Crystal; Space group; System; Theory; Calculated Eg [eV]
ordered Sn0.25Si1.75GeC; P3m1, #156; at a pressure of 10 GPa; GFN1-xTB (tight binding); 0.00
AgW2; Fmmm, #69; -; LAK; 0.00
SnPtS4; P3m1; +1.6% biaxial strain in the (0001) plane, other dimensions held; PBE0; 1.98
Fe3Mn; P4/mmm, #123; -; GGA-PBEsol; 0.00